| crystal | symmetry | system | functional | remark | electron effective mass m* [m_0] | observed |
|---|---|---|---|---|---|---|
| CO₂ | #60 | at 6 GPa | TASK | doubtful | 2.39 | - |
| C₁₂H₁₂Se₄ | #12 | at 4.5 GPa | DFT (r2SCAN) | - | 0.75 | - |
| ZrMo₂O₈ | #164 | +1% uniaxial strain along [1-100] | rev-vdW-DF2 | - | 0.85 | - |
| AlGaWO6 | P-31c | - | vdW-DF-cx | doubtful | 1.73 | - |
| ScInS₂ | #194 | -1% biaxial strain in the (10-10) plane | MGGAC | - | 0.40 | - |
| LiCdInSe3 | Cm | +2% biaxial strain in the (010) plane | DFT (r2SCAN) | - | 0.18 | - |
| C | #12 | - | DFT (r2SCAN) | - | 0.43 | C (diamond, Fd-3m): electron mass = 0.386 m_e (single crystal, conductivity, time-resolved cyclotron resonance) |
| CaPdO₃ | #186 | - | DFT (r2SCAN) | doubtful | 2.99 | - |